formula  space group  system  functional  remark  result
splitting of surface-bound BN into adsorbed boron and nitrogen atoms on Ru(0001)  -  -  harmonic transition-state theory on r2SCAN+rVV10//rev-vdW-DF2  the same calculation in rev-vdW-DF2 missed its lab check on barriers  base-10 logarithm of the forward reaction rate constant in s⁻¹ at 200 °C 1.9; base-10 logarithm of the forward reaction rate constant in s⁻¹ at 300 °C 3.8; base-10 logarithm of the forward reaction rate constant in s⁻¹ at 400 °C 5.2; base-10 logarithm of the per-site reverse rate constant in s⁻¹ at 300 °C and unit coverages -0.3
β-Si<sub>3</sub>N<sub>4</sub>(0001) termination carrying 6.0 NH<sub>2</sub> + 6.0 NH per nm²  -  surface N atom (bonded to 2 H and Si, and to In of the adsorbate; donating an H bond to N; level with the adsorbate-free surface's top heavy atom) beside intact adsorbed InMe3, coverage 0.67 per nm²  r2SCAN ΔSCF on r2SCAN+rVV10 geometries  its lab check passed, but had no case like this  E<sub>B</sub>(N 1s) (adsorbate-free surface E<sub>vac</sub> = 0, calibrated to one experimental line) 402.39 eV; N 1s binding energy shift relative to the substrate peak 1.97 eV; initial-state component of the N 1s binding energy shift with respect to the substrate line 1.38 eV; core-hole screening contribution to the N 1s BE shift relative to the substrate signal 0.59 eV
gas-phase reaction In(NiPr2)3 → InH(NiPr2)2 + iPrN=CMe2  -  -  ωB97M-V//PBE0-D3(BJ)  not checked against measurements  ΔH‡ (298 K), one step 130.4 kJ mol⁻¹; single-step Gibbs free energy barrier at 298 K and 1 bar 135 kJ mol⁻¹; single-step Gibbs free energy barrier at 500 K and 1 bar 137 kJ mol⁻¹; single-step Gibbs free energy barrier at 700 K and 1 bar 138 kJ mol⁻¹
the reaction Co(CH3N(CH3)CH2CHN(CH3)CH3)Cl2* → CoCl2* + CH3N(CH3)CH2CHN(CH3)CH3* on Si-terminated CoSi2(111)  -  -  harmonic transition-state theory on r2SCAN+rVV10//rev-vdW-DF2  the same calculation in rev-vdW-DF2 missed its lab check on barriers; the barrier may be far too high, as the path may not begin at the reactant's lowest pose; no saddle was found on the path  base-10 logarithm of the per-site reverse rate constant in s⁻¹ at 300 °C and unit coverages 1.2
buckled-dimer p(2×2) phase of the clean (100) face of germanium  -  reaction SiH4 → SiH3* + H*, 1.28 nm² cell  HSE06-D3(BJ)//r2SCAN+rVV10  not checked against measurements  reaction energy to the adsorbed products, relative to the separated reactants -1.61 eV
adsorbate-free Rh (111) facet  -  C atom (in CH3; bonded to 3 H, and to 3 Rh of the surface) of the adsorbed product of the step InMe3 → InMe2* + Me*, coverage 1.01 per nm²  RPBE ΔSCF on r2SCAN+rVV10 geometries  its lab check passed, but had no case like this; the product may have lower forms  E<sub>B</sub>(C 1s) (E<sub>F</sub> = 0, calibrated to one experimental line) 284.06 eV
Al monovacancy on C2/m CuAl(110) with Al termination  -  ideal cut, lowest-energy termination, cell with β = 125°  r2SCAN meta-GGA  not checked against measurements; a lower form of the defect may exist; this ideal face wouldn't be stable in equilibrium  E<sub>f</sub>^eff at 300 °C (relative to stoichiometric bulk) 0.25 eV
In<sub>2</sub>O<sub>3</sub>(111) (bixbyite, Ia-3, fluorinated surface, 3.4 F/nm²)  -  reaction In* + NH3(g) → In(NH3)* at a top In atom (originally bonded to 3 O and 3 F), 1.78 nm² cell  ωB97M-V//r2SCAN+rVV10  not checked against measurements; a state may be metastable  reaction energy of ligand uptake -0.85 eV
α-quartz SiO<sub>2</sub>  P3<sub>2</sub>21, trigonal  defect pair of an aluminum-on-silicon substitution and a fluorine-on-oxygen substitution (Al<sub>Si</sub>–F<sub>O</sub>), charge +1, spin 1/2, about C1 symmetry, nucleus: F with 1 Si at 1.68 Å and 1 Al at 1.81 Å, part of the defect, 2.77 Å from the atom with the most spin  r2SCAN on HSE06 geometries  HSE06, which gave the structure, may spread the hole too far  Voronoi atomic spin population ρ -0.001 electrons
gaseous InHFCl  -  name: chlorofluorohydridoindium  r2SCAN-D4//ωB97X-D3(BJ)  not checked against measurements  vertical ionization potential 11.25 eV; AIE 10.90 eV; vertical first electron affinity 0.45 eV; adiabatic electron affinity (EA_a) 1.72 eV; VDE of the anion 2.70 eV
amorphous InGaZnO4 (cooled at 270 K/ps)  -  Zn atom (bonded to 3 O; 2.93 Å from the defect) at an O vacancy holding two H (charge +2; as one H on metal and a hydroxyl; the missing O was bonded to 2 In and 1 Ga; nearest metals Ga at 1.8 Å, In at 2.4 Å, Zn at 2.9 Å, In at 3.0 Å and In at 3.7 Å)  r2SCAN meta-GGA  not checked against measurements; a learned potential made the glass; without the cell's charged background, about 0.2 eV higher per unit of positive charge; with the core hole its sign may differ  Zn 1s XPS binding energy shift (initial-state approximation) referenced to the mean of all Zn sites in the defect-free film 0.74 eV; initial-state Zn 1s core-level shift (CLS) from the same atom's binding energy in the pristine structure 0.05 eV
the gas-phase ligand exchange Rh(acac)(cod) + SiH2Cl2 → Rh(cod)Cl + SiH2ClOC(CH3)(CHC(CH3)(O))  -  acac: acetylacetonate, cod: 1,5-cyclooctadiene  PW6B95-D3(BJ)//ωB97X-D3(BJ)  not checked against measurements  reaction enthalpy ΔH<sub>r</sub> (298 K) 56.8 kJ mol⁻¹
gas-phase reaction CoCp(CO) + SiH3NHSiH3 → CoH(N(SiH3)2)Cp(CO)  -  second reactant: a molecular model of an imide bridge; surface modeled: silicon nitride  ωB97M-V//ωB97X-D3(BJ)  not checked against measurements  reaction enthalpy ΔH<sub>r</sub> (298 K) 25.8 kJ mol⁻¹; Gibbs free energy of the products relative to the reactants at 100 °C and 1 bar 102.2 kJ mol⁻¹; Gibbs free energy of the products relative to the reactants at 200 °C and 1 bar 122.7 kJ mol⁻¹; Gibbs free energy of the products relative to the reactants at 300 °C and 1 bar 143.0 kJ mol⁻¹; Gibbs free energy of the products relative to the reactants at 400 °C and 1 bar 163.2 kJ mol⁻¹
(11-20)-plane 180° domain wall of wz-MgSe  -  the armchair inversion boundary  HSE06 on r2SCAN+rVV10 geometries  not checked against measurements  domain wall energy 81.7 mJ/m²; domain-wall migration barrier per unit area 93.5 mJ/m²
zinc-blende SiGe  F-43m  interstitial B, an ordered alloy, charge 0, spin 1/2, about Cs symmetry, nucleus: Si with 4 Ge at 2.37 to 2.40 Å, 5.5 Å from the atom with the most spin, mean of 2 alike  HSE06 hybrid DFT  this charge is never the stable one; the isotropic part lacks core polarization  ²⁹Si principal hyperfine coupling constant (smallest in magnitude) -19.3 MHz; intermediate-magnitude principal value of the ²⁹Si hyperfine tensor -19.4 MHz; largest-magnitude principal component of A(²⁹Si) -23.6 MHz
wurtzite AlN with 25% Gd on the cation sublattice  -  stress-free, one quasi-random Al36Gd12N48 cell  DFT-LDA  the same calculation in r2SCAN+rVV10 missed its lab check  ε<sub>∞</sub>,⊥ 5.58; ε<sub>∞</sub>,∥ 5.65
m-HfO<sub>2</sub>  -  ruthenium interstitial (Ru<sub>i</sub>), charge -1, spin 1/2, about C1 symmetry, nucleus: O with 4 Hf at 2.18 to 2.32 Å and 1 Ru at 2.28 Å, 2.28 Å from the atom with the most spin  HSE06 hybrid DFT  this charge is never the stable one  site-projected net spin of p character (PAW sphere) 0.055 electrons
wurtzite GaN with 33.3% Y on the cation sublattice  -  (0001) film at -2% biaxial strain, one quasi-random Ga32Y16N48 cell  r2SCAN+rVV10  the same calculation in HSE06 missed its lab check  calculated energy gap (counting any defect levels) 2.30 eV
elementary step CH<sub>3</sub>OH* → CH<sub>2</sub>OH* + H* on CH<sub>2</sub>CHCH<sub>2</sub>-covered Mo(110) with 2.7 preadsorbed CH<sub>2</sub>CHCH<sub>2</sub> per nm²  -  1.12 nm² cell  harmonic transition-state theory on optB88-vdW//rev-vdW-DF2  the same calculation in rev-vdW-DF2 missed its lab check on clean surfaces' barriers; any barrier to entering the layer is left out  common logarithm of the reaction probability per surface collision from the gas phase at 300 °C, layer blocking not included -4.2
CuNi<sub>2</sub>Ti  Pmmn, orthorhombic  with the a axis shorter than b  r2SCAN meta-GGA  not checked against measurements  ρ₀λ product along a (constant mean free path approximation) 9.04 ×10⁻¹⁶ Ω m²; ρλ along the b axis at constant λ 10.1 ×10⁻¹⁶ Ω m²; c-axis ρ₀λ figure of merit in the constant-mean-free-path approximation 22.1 ×10⁻¹⁶ Ω m²; directionally averaged resistivity–mean free path product, constant-λ approximation 11.8 ×10⁻¹⁶ Ω m²
SiO2 on Si(110)  -  O atom (bonded to 2 Si at 1.63 to 1.64 Å with an angle of 141°; 1.6 Å from the defect's centre; 0.5 Å into the Si from the interface) at a Si vacancy (charge +1; spin moment 1 μB; 1.0 Å into the Si from the interface) in a stack  r2SCAN ΔSCF on HSE06 geometries  atoms' shifts narrowly missed their lab check; one small model of the interface; the mean of any spin-split line; atoms move off their sites; includes this model's interface dipole  O 1s CLS vs. mean BE inside defect-free a-SiO<sub>2</sub> -0.24 eV
an isolated pair of neutral B and W atoms  -  lowest electronic state found, relative to the separate atoms  scalar-relativistic Hartree-Fock  not checked against measurements  interaction energy at a separation of 0.45 Å 795.8 eV; interaction energy at a separation of 0.5 Å 580.8 eV; interaction energy at a separation of 0.6 Å 327.5 eV
ordered Hf<sub>0.5</sub>Zr<sub>0.5</sub>O<sub>2</sub>  Pc, monoclinic  defect pair of a fluorine-on-oxygen substitution and a zirconium-site vacancy (F<sub>O</sub>–V<sub>Zr</sub>), polar orthorhombic phase, Hf and Zr in alternate (001) planes, charge -3, on the O site with 2 Zr at 2.04 to 2.16 Å and 1 Hf at 2.13 Å, atom: F with 1 Hf at 2.11 Å, 1 Zr at 2.19 Å and 2 O at 2.46 to 2.71 Å, part of the defect  r2SCAN ΔSCF  such values missed their lab check, which had only other elements  F 1s core-level binding energy shift relative to substitutional F on the O site in charge state +1 -1.83 eV; initial-state contribution to the F 1s core-level shift relative to substitutional F on the O site in charge state +1 -1.79 eV; F 1s XPS shift due to final-state effects (referenced to fluorine substituting for oxygen in the +1 charge state) -0.04 eV
SiBr3CH3 adsorbed on Si-terminated C49-TiSi2(021) (axes a < c < b)  -  -  rev-vdW-DF2  -  d(C–H) in the adsorbate 1.10 Å; d(C–Si) in the adsorbate 1.85 Å; r<sub>max</sub>(Si–Br), adsorbate-internal bonds 2.24 Å